First-principles data

clean (001) surface of C54-phase TiSi$_{2}$ compared with an amorphous SiO$_{2}$ surface bearing 4.1 OH/nm², initial uptake of tricarbonyl(trimethylenemethane)ruthenium after the inhibitor aniline (100 Pa; a full layer wherever it stays), 10 Pa precursor partial pressure by transition-state theory on rev-vdW-DF2//r2SCAN+rVV10 (no better than guessing on published processes) (remark: this method missed its lab check on sticking probabilities; first steps on ideal surfaces, not a film's selectivity; one patch of a glass that a learned potential made; the limits are for a further step that takes 1 s or no time; the reference surface relaxed to a lower form; the slab has a lower form; this approach missed its lab check on selectivity; uptake on TiSi2(001) is rough) → lower end of the estimated range of log10 of the TiSi$_{2}$(001) versus SiO$_{2}$ uptake-rate ratio at 250 °C -34.0, lower end of the estimated range of log10 of the TiSi$_{2}$(001) versus SiO$_{2}$ uptake-rate ratio at 350 °C -28.6, upper limit of lg(R_TiSi$_{2}$(001)/R_SiO$_{2}$) at T = 250 °C -31.6, upper limit of lg(R_TiSi$_{2}$(001)/R_SiO$_{2}$) at T = 350 °C -24.6